## Zn4HfSiO8 (space group I-4)
r²SCAN results
E_f: -2.33 eV atom⁻¹

## Ag₂Pb (space group No. 191)
r²SCAN results
E_f: 0.14 eV atom⁻¹

## Y2Sc5N7 (space group Immm)
GGA-PBEsol results
E_f: -1.98 eV atom⁻¹

## BaSrCd4Sb4 (space group P2/m)
GGA-PBE results
E_f: -0.54 eV atom⁻¹

## R-niobia
MACE-MPA-0+D3(BJ) (machine-learned potential) results
E_f: -2.70 eV atom⁻¹
experiment: Nb2O5 (phase not stated): formation enthalpy = -1901 kJ/mol (298 K)

## AlTaCo₆ (space group No. 123)
GGA-PBE results
remark: doubtful
E_f: -0.20 eV atom⁻¹

## Ge₂ScSbTe₅ (space group No. 160)
PET-OMAD-S (machine-learned potential) results
remark: doubtful: it includes the strain energy of another functional's geometry
E_f: -0.39 eV atom⁻¹

## InAlN₂ (space group No. 156)
WC results
remark: doubtful: it includes the strain energy of another functional's geometry
E_f: -0.61 eV atom⁻¹